Simulation summary

TiSn3S8 in R-3m ([11-20] axis strained uniaxially by +1%) was studied in HSE06 hybrid DFT, where its computed band gap equals 1.26 eV.

Within GGA-PBE, Ir3O4 in Fd-3m is found to have a computed band gap of 0.00 eV.

SrSbSe3 in R-3 was studied in PBE0@PBE, where its computed band gap equals 2.60 eV.

Cr2Te3 in P-31c (+3% biaxial strain parallel to (0001)) was studied in GGA-PBEsol, where its computed band gap equals 0.00 eV.

Within GGA-PBE, zinc-blende GaAs in F-43m (-0.8% uniaxial strain along [110]) (remark: doubtful: the gap is so narrow that the bands may be crossed or inverted) is found to have a computed band gap of 0.14 eV. Experiment gives unstrained GaAs (zincblende, F-43m) a band gap of 1.5 eV.

LuNbP2I2 in Pm was studied in HSE06@PBE, where its computed band gap equals 1.83 eV.

marcasite-type RuP2 in Pnnm was studied in PBEsol0, where its computed band gap equals 1.88 eV. As measured, RuP2 (Pnnm) has an optical gap of 1.0 eV (ceramic, 298 K, approximate, sintered, diffuse reflectance).

Sr2H3I in P-3m1 (-2% uniaxial strain along [1-100]) was studied in HSE06@PBE, where its computed band gap equals 3.01 eV.

Within SCAN, Mn6GaSn in P-6m2 (remark: not the ground state) is found to have a computed band gap of 0.00 eV.

Within HSE06@PBE, ordered Hg0.25Zn0.75Te in Amm2 ([010] axis strained uniaxially by -1%) is found to have a computed band gap of 1.47 eV.

A sheet of Hf3VSe8 was studied in GGA-PBEsol (remark: doubtful), where its computed band gap equals 0.00 eV.

Within HSE06@PBE, CdGeI4 in Pm is found to have a computed band gap of 2.57 eV.

Within HSE06@PBE, SrAg2O2 in I41/amd is found to have a computed band gap of 2.61 eV.

Within WC, Co2NiAl in Pmmm (on the lattice of Co2PtAl) is found to have a computed band gap of 0.00 eV.

Within r2SCAN meta-GGA, ThHg2 in P63/mmc (-3.6% biaxial strain parallel to (10-10)) is found to have a computed band gap of 0.00 eV.

beta-Si3N4 (input structure in space group P63/m) was studied in vdW-DF, where its computed band gap equals 4.26 eV. As measured, Si3N4 (amorphous) has a band gap of 5.0 eV (stoichiometric).